PBE gives the rubidium manganese sulfide Rb2MnS2 (Ibam) a crystal density of 3.25 g/cm^3, a formation energy ΔEcp relative to the most competing phases of -36 meV/atom and an atomisation energy per atom of 3.33 eV/atom.

evGW0 gives TiGe2O6 (Pnnm) a calculated electronic band gap of 3.93 eV.

HSE06 predicts that RaB2O3F2 (P31m) has a net spin moment of 0.00 μB per atom.

PBE gives the iron cobalt boride FeCoB (Fmmm) a net spin moment of 0.99 μB per atom.

r2SCAN+rVV10 gives the scandium tin fluoride Sc2SnF8 (Immm) a B0 of 50 GPa.

r2SCAN+U predicts that KYb2NiO5 (P21) has a volume per atom of 12.5 Å3/atom.

r2SCAN gives TlCr(SO4)2 (P-3) a crystal density of 4.47 g/cm^3, a formation energy ΔEcp relative to the most competing phases of -34 meV/atom and an atomisation energy per atom of 4.51 eV/atom.

r2SCAN gives BAsH2 (P213) a net spin moment of 0.00 μB per atom.

r2SCAN gives CuCdO2 (Pmma) a net spin moment of 0.00 μB per atom.

r2SCAN+U gives SrLaVTcO6 (Pc) a volume per atom of 12.2 Å3/atom.

r2SCAN+U predicts that the strontium vanadium technetium oxide Sr2VTcO6 (Cmmm) has a volume per atom of 11.9 Å3/atom.

r2SCAN+rVV10 gives K2CuAuCl6 (C2/m) a net spin moment of 0.00 μB per atom.

r2SCAN+U gives zirconium molybdate phosphate (Zr2MoO4(PO4)2) (Pbcn) a formation energy per atom of -2.90 eV/atom.

r2SCAN+rVV10 gives the indium gallium selenide InGaSe2 (R3m) a formation energy per atom of -0.64 eV/atom.

r2SCAN gives MoZn3 (Pm-3m) a net spin moment of 0.00 μB per atom.

r2SCAN predicts that the gadolinium copper nickel oxide GdCu2NiO6 (P-1) (remark: the magnetic order is undecided) has a largest atomic magnetic moment of 6.88 μ_B, a saturation magnetization of 0.00 T and an energy by which FM order is favored over the best competing order of -4 meV per magnetic atom.

r2SCAN+U predicts that the potassium sodium chromium oxide KNa2CrO4 (I-42m) has a net spin moment of 0.00 μB per atom.

r2SCAN+rVV10 gives the rubidium mercury nickel chloride Rb2HgNiCl6 (C2/m) a largest atomic magnetic moment of 1.54 μ_B, a saturation magnetization of 0.00 T and an energy by which FM order is favored over the best competing order of -53 meV per magnetic atom.

r2SCAN predicts that the rubidium titanium chloride RbTiCl4 (Cmc21) (bands: r2scan) has a bandwidth W of the frontier d states of 0.74 eV, a largest hopping integral in the frontier d bands of 0.111 eV, an effective lattice dimensionality set by the strong intersite hopping amplitudes of 2 and a variation in orbital energy among the frontier d orbitals of 0.13 eV.

r2SCAN gives barium cobaltite (BaCoO3) (P212121) a calculated electronic band gap of 1.02 eV.

r2SCAN gives Ba3Fe3O8 (P-3m1) a formation energy per atom of -2.26 eV/atom.

r2SCAN+rVV10 predicts that K3Pb2Cl8 (P-1) has a crystal density of 2.86 g/cm^3, a formation energy ΔEcp relative to the most competing phases of 106 meV/atom and an atomisation energy per atom of 3.16 eV/atom.

r2SCAN+rVV10 predicts that the thallium praseodymium iodide TlPrI6 (P2/m) (remark: 4f moments left out) has a net spin moment of 0.00 μB per atom.

r2SCANh gives the lithium barium titanium nitride Li4Ba3Ti2N6 (C2/m) a calculated electronic band gap of 2.23 eV.

r2SCAN+rVV10 predicts that the nickel technetium chloride NiTcCl6 (Fm-3m) has a net spin moment of 0.62 μB per atom.

rev-vdW-DF2 predicts that the cesium sodium oxide CsNaO (R-3m) has an E_exfol of 9.6 meV/Å^2.

r2SCAN gives the niobium manganese boride NbMn2B4 (Immm) a largest atomic magnetic moment of 2.37 μ_B, a saturation magnetization of 0.88 T, an absolute spin polarisation at the Fermi level of 26 % and an energy by which FM order is favored over the best competing order of 62 meV per magnetic atom.

PBE gives the chromium oxide Cr3O5 (C2/c) a crystal density of 4.93 g/cm^3, a formation energy ΔEcp relative to the most competing phases of 7 meV/atom and an atomisation energy per atom of 5.44 eV/atom.

r2SCAN+U predicts that the barium iron oxide Ba2FeO3 (Pnma) has a net spin moment of 0.00 μB per atom.

r2SCAN gives K2Ge2O3 (I213) a volume per atom of 18.4 Å3/atom.

r2SCAN predicts that the silver palladium oxide Ag3Pd3O8 (R-3m) has a crystal density of 6.70 g/cm^3, an atomisation energy per atom of 3.43 eV/atom and a total DOS at the Fermi energy of 0.396 per eV per atom.

r2SCAN gives the Mg-Au compound Mg3Au (P213) a crystal density of 5.14 g/cm^3, a formation energy ΔEcp relative to the most competing phases of 285 meV/atom, an atomisation energy per atom of 2.29 eV/atom and a total DOS at the Fermi energy of 0.40 per eV per atom.